Computed values

At the RPBE on rescaled r2SCAN geometries level, Nb3Al [No. 223] shows a bulk N(E_F) of 1.91 states/(eV atom).
According to PBEsol + non-self-consistent spin-orbit coupling on rescaled r2SCAN geometries, HfSi2 [No. 63] has a bulk N(E_F) of 0.231 states/(eV atom).